DFT results

WC predicts that cubic lead monoxide (Fm-3m, no. 225) has a theoretical E_g of 0.0 eV. In experiments on PbO (phase not stated), the band gap is 2.8 eV. HSE03 gives Ag substituting for Rh in Ir4Rh (C2/m) (1 in 6) a near-Fermi-level density of states (DOS, window half-width ≈ 0.4 eV) of 0.818 states/eV per atom. PBEsol predicts that monoclinic Zr4Ru3PtGe4 (Pm, no. 6) has a theoretical E_g of 0.0 eV. r2SCAN+rVV10 predicts that orthorhombic cobalt(II) tellurite (Pnma, no. 62) (remark: not the ground state; doubtful: it includes the strain energy of another functional's geometry) has a ΔH_f of -1.1 eV atom⁻¹.